Cu impurity in hexagonal niobium nitride [P-6m2, hexagonal] (rich limits from the elemental reference phases or the onset of spontaneous vacancy formation, neglecting secondary compound phases) was studied in PBEsol on r2SCAN geometries (remark: the same calculation in r2SCAN missed its lab check), where its Q (V_Nb mechanism, equilibrium, Nb-rich, from the most stable site) equals 5.71 eV, its equilibrium E_a for N-vacancy-assisted diffusion from the ground-state site, Nb-rich equals 5.38 eV, its equilibrium E_a for Nb-vacancy-assisted diffusion from the ground-state site, N-rich equals 3.04 eV and its Q (V_N mechanism, equilibrium, N-rich, from the most stable site) equals 13.37 eV. Within PBEsol on r2SCAN geometries, dissolved Al in Nb2N [P-31m] (rich limits set by the pure elements or spontaneous vacancies, ignoring other compounds) (remark: the same calculation in r2SCAN missed its lab check) is found to have a Q (V_Nb mechanism, equilibrium, Nb-rich, from the most stable site) of 6.18 eV and an equilibrium E_a for Nb-vacancy-assisted diffusion from the ground-state site, N-rich of 4.57 eV.